Q: What does HSE06-D3(BJ)//r2SCAN+rVV10 give for a neutral In atom on Ge's site in clean Ge(001)-(2×1) surface, ε_xx = ε_yy = −3.0% (cell cross-section 1.20 nm² parallel to the surface) (remark: r2SCAN+rVV10 missed its lab check)?
A: The segregation energy from the ninth atomic layer to the top atomic layer (negative if favourable) is -1.13 eV, the segregation energy from the ninth atomic layer to the second atomic layer (negative if favourable) is -0.38 eV, the segregation energy from the ninth atomic layer to the third atomic layer (between the dimer rows) (negative if favourable) is -0.40 eV, the segregation energy from the ninth atomic layer to the fourth atomic layer (between the dimer rows) (negative if favourable) is -0.23 eV, the segregation energy from the ninth atomic layer to the fourth atomic layer (under a dimer row) (negative if favourable) is -0.04 eV and the segregation energy from the ninth atomic layer to the sixth atomic layer (negative if favourable) is -0.06 eV.